Calculated properties

PBE gives Ce2Ir6B3 [Pmm2] a maximum on-site magnetic moment of 0.52 μB, a Js of 0.09 T, an absolute value of the spin polarization at EF of 29 % and an energy of the lowest non-ferromagnetic order relative to the ferromagnetic state of 2 meV per magnetic atom.

r2SCAN gives trigonal Na3LaO3 [No. 162] a total magnetic moment per atom of 0.00 Bohr magnetons per atom.

r2SCAN gives LaAcMo2N6 [R3] a total magnetic moment per atom of 0.00 Bohr magnetons per atom.

HSE06 gives orthorhombic BaSrSbH [No. 63] an average volume per atom of 32.0 Å³/atom.

r²SCAN+rVV10 gives monoclinic In2TeS [No. 6] a compression modulus of 25 GPa.

r2SCAN gives cubic Ta3Re [No. 223] a shear modulus μ of 74 GPa and a modulus of elasticity of 202 GPa.

r2SCAN gives orthorhombic Y2OsC2 [No. 62] a C p-projected N(EF) of 0.086 per eV per atom of any kind.

r²SCAN+D4 gives monoclinic C2N4SeS [No. 7] a ρ of 2.40 g cm⁻³ and an energy relative to competing phases of 457 meV/atom.

r²SCAN+rVV10 predicts that tetragonal Ba2As [No. 139] has an E_form of -1.08 eV atom⁻¹.

PBE gives tetragonal BaCrCl4 [No. 109] an E_form of -1.73 eV atom⁻¹.

r²SCAN+rVV10 gives orthorhombic Li2SiO3 [No. 36] an E_form of -2.77 eV atom⁻¹. In the lab, it shows a formation enthalpy of -1648.1 kJ/mol (298 K).

HSE06 predicts that CaBe2F6 [P2] has a computed band gap Eg of 10.07 eV.